HSE06-D3(BJ) run on AlN(101̄0) with 1 ML NH₂ atop surface Al and 1 ML H atop surface N (one per site), band of the bend of NH bonded to three Al (the highest in wavenumber of 4 such; one mode per cell) at the reacting site after the step N-H* + HfCl4 → N-HfCl3* + HCl, simulation cell of 0.9 nm² (remark: the product may have lower forms) finished: vibrational frequency in the harmonic approximation = 1100 1/cm
HSE run on GaAlSb₂ (gallium aluminum antimonide) (space group P4̄m2, no. 115), silver replacing aluminum, alloy with an ordered atomic arrangement (remark: spin-orbit coupling matters here, and is left out; may be too deep; less sure for a partly filled d or f shell) finished: (2−/−) CTL above the VBM = 0.54 eV, (2−/−) CTL below the CBM = 0.55 eV